Computed values

PET-OMat-S (machine-learned potential) gives Ag2Cu3Pt3 [R-3m] a shear modulus (Hill average) of 53.29 GPa, a Young's modulus (Hill average) of 143.8 GPa, an elastic constant C11 of 247.0 GPa, an elastic constant C12 of 120.4 GPa, an elastic constant C13 of 110.1 GPa and an elastic constant C33 of 251.6 GPa.
SevenNet-l3i5+D3(BJ) (machine-learned potential) gives MgSSe3Te2Zn5 [Pm] a shear modulus (Hill average) of 16.87 GPa, a Young's modulus (Hill average) of 46.12 GPa, a highest zone-centre vibration of the computed cell of 313.6 cm⁻¹, an energy of mixing from MgZn5SSe5 and MgZn5STe5 in the Pm structure of 4.233 meV/atom, a Poisson's ratio (Hill average) of 0.367 and a longitudinal speed of sound in a polycrystal of 4.027 km/s.
WC gives F6Na2Te [P312] a shear modulus (Hill average) of 12.91 GPa, a Young's modulus (Hill average) of 33.50 GPa, an elastic constant C11 of 53.91 GPa, an elastic constant C12 of 26.53 GPa, an elastic constant C13 of 19.22 GPa and an elastic constant C33 of 28.33 GPa.
r²SCAN predicts that Cs4IrS4 [C2/m] (remark: not the ground state) has a shear modulus (Hill average) of 7.34 GPa, a Young's modulus (Hill average) of 19.16 GPa, a highest zone-centre vibration of the computed cell of 374.1 cm⁻¹, a largest spin moment on one atom of 1.379 μB, a Poisson's ratio (Hill average) of 0.305 and a longitudinal speed of sound in a polycrystal of 2.449 km/s.
PET-OMat-S (machine-learned potential) predicts that Ir2Se3TeZr12 [P-6] has a shear modulus (Hill average) of 45.19 GPa, a Young's modulus (Hill average) of 119.7 GPa, a highest zone-centre vibration of the computed cell of 233.8 cm⁻¹, an energy of mixing from Zr6IrTe2 and Zr6IrSe2 in the P-62m structure of 3.591 meV/atom, a Poisson's ratio (Hill average) of 0.324 and a longitudinal speed of sound in a polycrystal of 4.590 km/s.
PET-OMAD-S (machine-learned potential) predicts that Sn2Cd6TeSSe6 [Amm2] has a shear modulus (Hill average) of 27.80 GPa, a Young's modulus (Hill average) of 72.76 GPa, a highest zone-centre vibration of the computed cell of 185.3 cm⁻¹, an energy of mixing from SnCd3SSe3 and SnCd3TeSe3 in the I4mm structure of -1.348 meV/atom, a Poisson's ratio (Hill average) of 0.309 and a longitudinal speed of sound in a polycrystal of 3.830 km/s.
MACE-MPA-0 (machine-learned potential) gives Hf2PdPt11Sc2 [I4/mmm] a shear modulus (Hill average) of 97.65 GPa, a Young's modulus (Hill average) of 255.3 GPa, a highest zone-centre vibration of the computed cell of 237.6 cm⁻¹, an energy of mixing from ScHfPt6 and ScHfPd6 in the P4/mmm structure of -4.298 meV/atom, a Poisson's ratio (Hill average) of 0.307 and a longitudinal speed of sound in a polycrystal of 4.520 km/s.
PET-OMAD-S (machine-learned potential) gives CuSb2Sn [I-42d] a shear modulus (Hill average) of 5.69 GPa, a Young's modulus (Hill average) of 16.46 GPa, an elastic constant C11 of 54.07 GPa, an elastic constant C12 of 49.60 GPa, an elastic constant C13 of 49.98 GPa and an elastic constant C33 of 57.89 GPa.
MACE-MPA-0 (machine-learned potential) gives Bi2SiTi4 [I4/mcm] a shear modulus (Hill average) of 54.24 GPa, a Young's modulus (Hill average) of 137.0 GPa, an elastic constant C11 of 165.3 GPa, an elastic constant C12 of 49.77 GPa, an elastic constant C13 of 61.20 GPa and an elastic constant C33 of 197.4 GPa.
PET-OMAD-S+D3(BJ) (machine-learned potential) gives Br6K5Rb [Cm] a shear modulus (Hill average) of 7.46 GPa, a Young's modulus (Hill average) of 19.66 GPa, a highest zone-centre vibration of the computed cell of 157.3 cm⁻¹, an energy of mixing from RbBr and KBr in the R3m structure of 0.441 meV/atom, a Poisson's ratio (Hill average) of 0.318 and a longitudinal speed of sound in a polycrystal of 2.994 km/s.
EAM (force field) predicts that Co2Fe3Pt4 [C2/m] has a shear modulus (Hill average) of 49.81 GPa, a Young's modulus (Hill average) of 138.4 GPa, a Poisson's ratio (Hill average) of 0.389, a longitudinal speed of sound in a polycrystal of 4.191 km/s, a transverse speed of sound in a polycrystal of 1.785 km/s and an elastic Debye temperature of 258.3 K.
PBEsol predicts that Fr2KI3 [P-3m1] has a shear modulus (Hill average) of 4.64 GPa, a Young's modulus (Hill average) of 12.14 GPa, an elastic constant C11 of 15.95 GPa, an elastic constant C12 of 5.97 GPa, an elastic constant C13 of 9.18 GPa and an elastic constant C33 of 14.22 GPa.
PET-MAD-S 1.6 (machine-learned potential) predicts that Al3AuPt2Zr3 [P-62m] (remark: doubtful: it relaxed to a cell whose proportions differ from the given one's by over 8%) has a shear modulus (Hill average) of 51.74 GPa, a Young's modulus (Hill average) of 139.1 GPa, an elastic constant C11 of 237.4 GPa, an elastic constant C12 of 85.48 GPa, an elastic constant C13 of 139.8 GPa and an elastic constant C33 of 150.4 GPa.
PBEsol predicts that CuAgTlAlS4 [I-4] has a shear modulus (Hill average) of 22.45 GPa, a Young's modulus (Hill average) of 60.87 GPa, an elastic constant C11 of 89.86 GPa, an elastic constant C12 of 62.56 GPa, an elastic constant C13 of 61.03 GPa and an elastic constant C33 of 84.74 GPa.
GFN1-xTB (tight binding) gives C8Si7Sn [Fmm2] a shear modulus (Hill average) of 126.9 GPa, a Young's modulus (Hill average) of 313.3 GPa, a Poisson's ratio (Hill average) of 0.235 and a Vickers hardness (empirical estimate) of 19.16 GPa.
PET-MAD-S 1.6 (machine-learned potential) predicts that C2Hf4Si [Cmcm] has a shear modulus (Hill average) of 115.6 GPa, a Young's modulus (Hill average) of 282.4 GPa, a highest zone-centre vibration of the computed cell of 610.7 cm⁻¹, a Poisson's ratio (Hill average) of 0.221, a longitudinal speed of sound in a polycrystal of 5.206 km/s and a transverse speed of sound in a polycrystal of 3.114 km/s.